First-principles data

Calculations on the reaction HfCl4 → HfCl3* + Cl* on OH-terminated wz-CoO(0001), 5.7 bridge-bonded OH per nm², a model for cobalt's native oxide (1.40 nm² cell, gas at 10 Pa) with transition-state theory on HSE06-D3(BJ)//r2SCAN+rVV10 (remark: r2SCAN+rVV10 missed its lab check on sticking probabilities) yield a log10 of the reverse rate constant in s⁻¹ at 250 °C of 4.0 and a decadic logarithm of the reaction probability per incident molecule at 250 °C of 0.0. Calculations on gaseous GeMe2Br2 (name: dibromodimethylgermane) with PBE0-D3(BJ)//ωB97X-D3(BJ) (remark: not checked against measurements) yield an ionisation energy (vertical) of 9.76 eV, an adiabatic ionization energy (AIE) of 9.36 eV, an adiabatic EA of 0.95 eV and an anion vertical detachment energy of 2.63 eV. Calculations on the reaction MoCl5 → MoCl5* (between the inhibitors) at a full inhibitor layer of butanethiol (bound by BuSH → C4H9S* + ½ H2; 5.9 per nm²), less one molecule per cell, on clean (110) facet of Mo (1.54 nm² cell) with r2SCAN+rVV10 (remark: not checked against measurements; the adsorbed precursor is ionized, so this holds only at about one per cell; the inhibitors move aside, over an unknown barrier; the top may be a constrained point on the way into the layer) yield an activation barrier relative to the adsorbed state of 0.58 eV. With r2SCAN+rVV10, we obtain for t-ZrO2 (space group P42/nmc) with 6.25% Sc on cation sites, 1.56% compensating V_O and 3.12% uncompensated V_O, each per O site (stress-free, one quasi-random Zr30Sc2O61 cell) (remark: not checked against measurements) a bulk modulus (Voigt–Reuss–Hill average) of 190 GPa and a shear modulus (Voigt–Reuss–Hill average) of 71 GPa. Calculations on atomic P adsorbate/Ru(0001) system with rev-vdW-DF2 yield a smallest bond length between P of the adsorbate and Ru of the surface of 2.30 Å. Calculations on the gas-phase ion-pair formation e⁻ + SnMe2(OMe)2 → SnMe(OMe)2⁺ + CH3⁻ + e⁻ with PBE0-D3(BJ)//ωB97X-D3(BJ) (remark: not checked against measurements) yield a 0 K thermochemical threshold energy of 9.86 eV. With DFT (PBEsol), we obtain for L12 Al3Lu (No. 221) (remark: not checked against measurements) a ρ₀λ product (constant mean free path approximation) of 12.6 ×10⁻¹⁶ Ω m². With transition-state theory on rev-vdW-DF2//r2SCAN+rVV10, we obtain for (cyclopentadienyl)trimethoxohafnium adsorbed on a full inhibitor layer of bis(dimethylamino)dimethylsilane (bound by SiMe2(NMe2)2 + H* → SiC4H12N* + C2H7N; 1.7 per nm²) on a-HfO2 slab with 6.7 surface OH per nm² (1.19 nm² cell) (remark: not checked against measurements; one patch of a glass that a learned potential made; with estimated vibrations) an Arrhenius activation energy for molecular desorption (250 °C) of 0.58 eV, a base-10 logarithm of the rate constant for desorption of the intact molecule in s⁻¹ at 150 °C of 11.4 and a base-10 logarithm of the rate constant for desorption of the intact molecule in s⁻¹ at 250 °C of 12.7. Calculations on a random distribution of interstitial oxygen in tetragonal MoSi2 (No. 139) (5.8 per 100 lattice sites) with DFT (PBEsol) yield an electronic density of states at the Fermi energy, N(E_F) of 0.10 states/(eV atom). Calculations on an In atom (neighbours O at 2.03, 2.08, 2.11, 2.13 and 2.16 Å; nearest metal Ga at 2.85 Å; 4.74 Å from the defect) at an O vacancy holding one H (charge 0; as H on metal; the missing O was bonded to 1 In, 1 Ga and 1 Zn; nearest metals Ga at 1.7 Å, In at 1.8 Å, Zn at 2.1 Å, Ga at 3.5 Å and Zn at 3.6 Å) in amorphous In-Ga-Zn oxide (In:Ga:Zn = 1:4:1) with DFT (r2SCAN) (remark: a learned potential made the glass; it may ionize in a larger cell; this form is never the stable one in HSE06) yield a N_s↑ − N_s↓ in the atom's PAW sphere of 0.003 electrons, an on-site p spin magnetisation within the PAW radius of 0.002 electrons and a d component of the site-projected spin magnetisation (PAW sphere) of 0.001 electrons. With HSE06 on r2SCAN+rVV10 geometries, we obtain for wurtzite GaN doped with 8.33% Lu on the cation sites ((0001) film at +2% biaxial strain, one quasi-random Ga44Lu4N48 cell, uniform polarization reversal through the layered hexagonal structure) (remark: not checked against measurements) a switching barrier E_b of 427.8 meV per formula unit. Calculations on the reaction O-H* + HfCl4 → O-HfCl3* + HCl at a full inhibitor layer of bis(dimethylamino)dimethylsilane (bound by SiMe2(NMe2)2 + H* → SiC4H12N* + C2H7N; 3.1 per nm²), less one molecule per cell, on a-Ta2O5 slab with 4.7 surface OH per nm² (1.27 nm² cell, gas at 10 Pa) with transition-state theory on HSE06-D3(BJ)//r2SCAN+rVV10 (remark: not checked against measurements; one patch of a glass that a learned potential made; other bonds change too; the slab has a lower form; with estimated vibrations) yield a log10 of the net rate per site in s⁻¹ at 150 °C, ignoring competing reactions of 3.5, a log10 of the net rate per site in s⁻¹ at 250 °C, ignoring competing reactions of 2.8 and a log10 of the net rate per site in s⁻¹ at 350 °C, ignoring competing reactions of 2.2. Calculations on a Sb atom occupying a Ga lattice site in monoclinic InGaZnO4 (No. 10) (Ga and Zn ordered in rows, charge +1, spin 1/2, about Cs symmetry, nucleus: Sb with 5 O at 1.94 to 2.15 Å, part of the defect and with the most spin) with r2SCAN on HSE06 geometries (remark: this charge is never the stable one; the isotropic part lacks core polarization; in a test radical the isotropic part was over 25% off the all-electron value) yield a ¹²¹Sb Fermi contact hyperfine constant of 10270 MHz and an anisotropic HFCC A_dip(¹²¹Sb) (with A∥ = A_iso + 2A_dip) of 75.6 MHz. With HSE06 (partly with r2SCAN force constants) + T-matrix and Boltzmann transport, we obtain for a N atom occupying an O lattice site in rutile GeO2 (No. 136) (charge -1, no free-carrier scattering, 1e20 defects/cm³, averaged over directions) (remark: the same calculation in r2SCAN missed its lab check on dopants that give free carriers; the defect's scattering is probably a little low) a lattice contribution to thermal conductivity at 300 K including boundary scattering with L_b = 20 nm of 14.7 W/(m·K), a lattice contribution to thermal conductivity at 300 K including boundary scattering with L_b = 100 nm of 26.6 W/(m·K) and a lattice contribution to thermal conductivity at 300 K including boundary scattering with L_b = 1000 nm of 40.8 W/(m·K). Calculations on the bond scission of adsorbed CH4 that gives CH3* and H* on cobalt (0001) with RPBE//rev-vdW-DF2 (remark: not checked against measurements) yield a reaction energy at infinite separation of the adsorbed species of 0.34 eV. With ωB97M-V//ωB97X-D3(BJ), we obtain for the gas-phase dissociation Mo(EtCp) → Mo + EtCp (remark: not checked against measurements) a bond dissociation energy at 0 K of 2.25 eV. With RPBE ΔSCF on r2SCAN+rVV10 geometries, we obtain for a C atom (bonded to 2 H, C and S) of intact adsorbed BuSH on bare Ir(111) (coverage 0.98 per nm²) (remark: not checked against measurements) a core-level C 1s binding-energy shift (relative to C bonded to 2 H, C and S in gaseous BuSH, after adding the adsorbate-free surface's work function) of -1.06 eV. With PBEsol on HSE06 geometries, we obtain for a Cl atom occupying a C lattice site in 4H-SiC (4H polytype, charge 0, spin 1/2, on the hexagonal site of C, about Cs symmetry, nucleus: Si with 3 C at 1.83 Å, 1 Cl at 2.51 Å and 3 Si at 2.63 to 2.64 Å, with the most spin) (remark: the isotropic part lacks core polarization) a ²⁹Si isotropic hyperfine coupling constant of -131 MHz and a b(²⁹Si) (A∥ = a + 2b) of -39.9 MHz. Calculations on the aqueous equilibrium [TeCl5]⁻ + Cl⁻ ⇌ [TeCl6]²⁻ with PBE0-D3(BJ)/SMD//B3LYP-D4 with 12 explicit outer waters (remark: the same calculation in ωB97M-V/SMD missed its lab check; the method's mean absolute error on like measurements is 2.2 log units) yield a log stability constant (log₁₀ K) at 25 °C of 2.0. Calculations on the reaction N-H* + Ru(EtCp)2 → N-Ru(EtCp)* + EtCpH (Ru(EtCp)2 = bis(ethylcyclopentadienyl)ruthenium) on NH2/NH-terminated amorphous Si3N4 (4.3 NH2/nm², 4.3 NH/nm²) (1.16 nm² cell, gas at 10 Pa) with transition-state theory on rev-vdW-DF2//r2SCAN+rVV10 (remark: this method missed its lab check on sticking probabilities; a higher saddle may lie on the way; a lower path may exist; crowded by its periodic images; its edge-sharing tetrahedra may be unusually reactive; one patch of a glass that a learned potential made; the slab has a lower form) yield an Arrhenius activation energy for reaction from the adsorbed state (250 °C) of 2.29 eV and a log10[k(250 °C)/s⁻¹] for the adsorbed precursor state reacting of -9.8. With PBEsol ΔSCF on r2SCAN geometries, we obtain for Si on Ge's site next to interstitial O in diamond-cubic Ge (Fd-3m) (at the measured lattice, charge 0, atom: O with 1 Si at 1.61 Å and 1 Ge at 1.79 Å, part of the defect) (remark: such values missed their lab check; one k-point can split like atoms by about 0.3 eV) an O 1s BE shift referenced to the O_i defect with charge 0 of 0.57 eV. With B2GP-PLYP-D3(BJ)//ωB97X-D3(BJ), we obtain for dissociative electron capture by gaseous RuF2 to give RuF⁻ and atomic fluorine (remark: not checked against measurements) a 0 K thermochemical threshold energy of 3.86 eV. With ωB97M-V//ωB97X-D3(BJ), we obtain for the gas-phase ion-pair formation e⁻ + CoCp(C2H4) → CoCp⁻ + C2H4⁺ + e⁻ (remark: not checked against measurements; a structure keeps a stray imaginary mode) a 0 K thermochemical threshold energy of 11.28 eV. With DFT (PBEsol), we obtain for wurtzite ZnO with Mg on 75% of the cation sites (stress-free, one quasi-random Mg36Zn12O48 cell, uniform polarization reversal through the layered hexagonal structure) (remark: not checked against measurements) a switching barrier E_b of 12.8 meV per formula unit and a ΔE between final and initial polarization states, E_final − E_initial, with dopants kept on their original sites of -0.2 meV per formula unit. Calculations on the gas-phase reaction CrI → Cr + I with ωB97M(2)//PBE0-D3(BJ) yield a BDE_298 of 265.2 kJ/mol. Calculations on an As atom occupying an O lattice site in tetragonal perovskite BaTiO3 (on the 1b site with 2 Ti neighbours at a mean 2.05 Å) with hybrid DFT (HSE06) (remark: the perfect host is probably unstable at 0 K; a further charge may be stable; not checked against measurements) yield a highest thermodynamically stable charge state of 5 e and a minimum stable charge state of -1 e. With PBE0-D3(BJ)//ωB97X-D3(BJ), we obtain for gaseous CoCl2(NMe3) (name: dichloro(trimethylamine)cobalt) (remark: not checked against measurements) an ionisation energy (vertical) of 8.93 eV, a vertical first electron affinity of 1.11 eV, an adiabatic EA of 1.30 eV and an anion vertical detachment energy of 1.61 eV. Calculations on an isolated pair of neutral Li and Au atoms (lowest electronic state found, relative to the separate atoms) with scalar-relativistic Hartree-Fock (remark: not checked against measurements) yield an energy relative to the separated atoms at R = 1.5 Å of 3.535 eV, an energy relative to the separated atoms at R = 1.6 Å of 1.933 eV and an energy relative to the separated atoms at R = 1.8 Å of 0.039 eV. Calculations on one Ga atom on free-standing monolayer h-BN with a Stone-Wales defect (where it lands from above, in a periodic sheet of 72 atoms) with r2SCAN+rVV10 (remark: the atom heals the defect) yield an E_HOMO vs. vacuum level on the side with the atom of -3.53 eV and a lowest unoccupied molecular orbital (LUMO) energy with respect to the vacuum on the atom's side of the sheet of -2.54 eV. With hybrid DFT (HSE06), we obtain for near-interface H interstitial in the m-HfO2(001)/a-SiO2 stack (2.3 Å into the monoclinic HfO2 from interface 2, bonded to 1 O at charge +1, bonded to 2 Hf at charge -1) (remark: one site in one model; shallow levels aren't counted; its depth differs with its charge) a lowest-energy charge state with the Fermi level at the valence-band maximum of monoclinic HfO2 of 1 e and a stable charge state for a Fermi level at the conduction band bottom of monoclinic HfO2 of -1 e. Calculations on an O atom (bonded to 1 In, 1 Ga and 2 Zn; 2.81 Å from the defect) at an O vacancy holding one H (charge +1; as H on metal; the missing O was bonded to 1 In, 1 Ga and 1 Zn; nearest metals Ga at 1.7 Å, Zn at 1.9 Å, In at 2.9 Å, Zn at 3.5 Å and Ga at 3.5 Å) in amorphous oxide with a metal composition of In:Ga:Zn = 1:2:1 with DFT (r2SCAN) (remark: such values missed their lab check; a learned potential made the glass; includes a lasting rearrangement of the glass) yield a ¹⁷O C_Q of 2.70 MHz and an electric field gradient asymmetry parameter of 0.86. Calculations on an O atom (of a hydroxyl; neighbours Ga at 1.92 Å (which has 4 O), Zn at 2.04 Å (4 O), In at 2.47 Å (6 O); H at 1.002 Å; 1.0 Å from the defect) at interstitial H (charge +1; as a hydroxyl; nearest metals Zn at 2.2 Å, Ga at 2.4 Å, In at 2.5 Å, In at 2.8 Å and In at 2.9 Å) in amorphous oxide with a metal composition of In:Ga:Zn = 5:1:3 with HSE06 on r2SCAN geometries (remark: such values missed their lab check; a learned potential made the glass) yield a ¹⁷O C_Q of -4.16 MHz and an electric field gradient asymmetry parameter of 0.69.